Calculated properties

Calculations on Ca2Zn2AsS2Cl (space group Imm2) with r2SCAN+D3(BJ)-ATM yield a mean electron mass of 0.25 m_e.